Calculated properties

r2SCAN+rVV10 predicts that the ligand transfer F* + BCl3 → Cl* + BFCl2, which hands Cl to a top Ga atom (originally bonded to 5 F; already with 2 Cl in place of as many F) on GaF<sub>3</sub>(01-12) at its fivefold site (simulation cell with a 2.01 nm² cross-section parallel to the surface) (remark: other bonds change too) has a chlorine-gallium distance in the transition-state geometry, for the bond that forms of 2.68 Å, a boron-fluorine distance in the transition-state geometry, for the bond that forms of 1.52 Å, a boron-chlorine distance in the transition-state geometry, for the bond that breaks of 1.93 Å and a lower bound on the imaginary frequency of the transition state of 67 cm-1.